Simulation summary

MEAM (force field) gives the rhombohedral Ni7Ti6(10-11) surface (R-3m) (12.1 Å slab) a surface energy of 2.76 J/m². HSE12s gives the rhombohedral Al5Ni2Rh2Ir(11-20) surface (R3m) (8.3 Å slab) (remark: doubtful: it includes the strain energy of another functional's geometry) a surface energy of 1.87 J/m². r²SCAN predicts that the tetragonal AuVNb2(1 1 0) surface (P4/mmm) (4.6 Å slab) has a surface energy of 1.85 J/m². r2SCAN+SOC predicts that the monoclinic TiWSiGe3(1 0 0) surface (C2) (8.4 Å slab) (remark: doubtful: it includes the strain energy of another functional's geometry) has a surface energy of 1.39 J/m². r2SCAN+D3(BJ) gives the (100) surface of ZnP2 (Pna21) (18.4 Å film) a surface energy of 0.80 J/m². HSEsol gives the tetragonal Nb7Ti(1 0 0) surface (I4/mmm) (6.9 Å slab) (remark: doubtful: it includes the strain energy of another functional's geometry) a surface energy of 2.37 J/m². MACE-MPA-0 (machine-learned potential) predicts that the trigonal Nb2ZrBaO8(11-20) surface (P-3m1) (8.8 Å slab) has a surface energy of 1.62 J/m². PET-MAD-S 1.6 (machine-learned potential) gives the rhombohedral Ru2Mo4NbTi(11-20) surface (R-3m) (11.0 Å slab) a surface energy of 2.56 J/m². HSE06 gives the rhombohedral Au3Pt2(10-11) surface (R-3m) (4.9 Å slab) (remark: doubtful: it includes the strain energy of another functional's geometry) a surface energy of 1.33 J/m². MACE-MPA-0 (machine-learned potential) gives the orthorhombic NiTiGe(0 1 0) surface (Pnma) (7.4 Å slab) a surface energy of 2.05 J/m². HSE06 gives the (11-20) surface of Pb3SnO6 (R-3) (11.9 Å film) a surface energy of 0.63 J/m². BLYP predicts that the tetragonal FeLaCN(1 0 0) surface (P4/nmm) (3.6 Å slab) (remark: doubtful: it includes the strain energy of another functional's geometry) has a surface energy of 1.37 J/m². r²SCAN predicts that the tetragonal SnMg2SiP4(1 0 0) surface (I-4) (8.7 Å slab) has a surface energy of 1.08 J/m². PET-MAD-S 1.6 (machine-learned potential) predicts that the (010) surface of Ti2TaMo6 (C2/m) (6.6 Å film) has a surface energy of 3.03 J/m². SevenNet-0+D3(BJ) (machine-learned potential) gives the trigonal PbMg2F6(11-20) surface (P-31m) (10.6 Å slab) a surface energy of 0.68 J/m². r2SCAN+D4 predicts that the tetragonal CaSr4O5(1 1 0) surface (I4/m) (5.6 Å slab) has a surface energy of 1.11 J/m². r2SCAN+SOC gives the tetragonal Al4RhRu3(1 1 0) surface (P4/mmm) (8.4 Å slab) (remark: doubtful: it includes the strain energy of another functional's geometry) a surface energy of 2.42 J/m². PBEsol predicts that the orthorhombic MoZr2Ge6(0 0 1) surface (C222) (20.6 Å slab) has a surface energy of 1.61 J/m². HSE06 gives the hexagonal RuNbGe(11-20) surface (P-6m2) (10.6 Å slab) (remark: doubtful: it includes the strain energy of another functional's geometry) a surface energy of 2.57 J/m². PBEsol gives the tetragonal Ga2In3Sb5(1 0 0) surface (I-4m2) (6.7 Å slab) a surface energy of 0.50 J/m². HSE06 gives the orthorhombic PdLa2Ca(0 0 1) surface (Pnma) (9.6 Å slab) (remark: doubtful: it includes the strain energy of another functional's geometry) a surface energy of 0.77 J/m². HSE06 gives the tetragonal Al2AgMn(1 1 0) surface (P4/mmm) (5.9 Å slab) (remark: doubtful: it includes the strain energy of another functional's geometry) a surface energy of 1.20 J/m². optB88-vdW gives the orthorhombic Zr2Hf2CN(1 0 0) surface (Cmmm) (15.1 Å slab) (remark: doubtful: it includes the strain energy of another functional's geometry) a surface energy of 2.27 J/m². SCAN gives the orthorhombic ZnHgMgS3(1 0 0) surface (Imm2) (7.9 Å slab) (remark: doubtful: it includes the strain energy of another functional's geometry) a surface energy of 0.45 J/m².